Q: What does HSEsol give for a (0001)-cut slab of HfSi2 (thickness ≈ 11 Å, Zr substituted for the outermost Hf)?
A: The calculated band gap is 0.00 eV.

Q: What does rev-vdW-DF2 give for a freestanding sheet of HfZr2S3Se3 (Cm) (2-layer slab)?
A: The calculated smallest direct gap is 0.693 eV.

Task: estimate the v2-sregTM result for a neutral Y-on-Pd antisite (site 3 of 4) in YTi2Pd9 (P4/mmm) (24-atom cell).
Answer: density of states within about 0.4 eV of the Fermi level 0.468 states/eV per atom

Q: What does rVV10 give for a neutral tellurium vacancy (V_Te) (site 2 of 4) in TiMo3Te8 (Pmm2) (periodic cell with 24 atoms)?
A: The density of states within about 0.4 eV of the Fermi level is 0.622 states/eV per atom.

Task: estimate the r2SCAN+D3(BJ) result for HgZn2S3(110) surface (P21) (film 7.6 angstroms in thickness).
Answer: electron affinity 4.03 eV

Task: estimate the DFT (r2SCAN) result for CaSnTeO6 (P312).
Answer: calculated smallest direct gap 3.746 eV

Q: What does DFT (PBEsol) give for the (100) surface of MnCo (Pmma) (7.8 Å film)?
A: The density of states within about 0.2 eV of the Fermi level is 1.441 states/eV per atom.

Q: What does DFT (PBEsol) give for Sr2AgAl(010) surface (P21/m) (film 9.3 angstroms in thickness)?
A: The surface energy is 0.68 J/m2.

Task: estimate the vdW-DF3-opt2 result for a neutral tin antisite on the silicon site (Sn_Si) (site 2 of 4) in ordered Si0.5Ge0.25Sn0.25 (Pmm2) (relative to the pure elements, supercell of 32 atoms) (remark: doubtful: it includes the strain energy of another functional's geometry).
Answer: defect formation energy 0.25 eV

Task: estimate the HSE12s result for Sc7Co2S2(010) surface (Imm2) (film 20.3 angstroms in thickness) (remark: doubtful: it includes the strain energy of another functional's geometry).
Answer: surface energy 1.86 J/m2

Task: estimate the DFT (PBEsol) result for BaSrNCl (R3m).
Answer: volume 24.4 Å³/atom

Task: estimate the DFT (LDA) result for a neutral magnesium antisite on the cadmium site (Mg_Cd) in ordered Mg0.5Cd0.5Te (C2/m) (periodic cell with 48 atoms) (remark: doubtful: the average over energy may be far from the value at the Fermi level itself, and can even change the other way).
Answer: density of states within about 0.4 eV of the Fermi level 0.338 states/eV per atom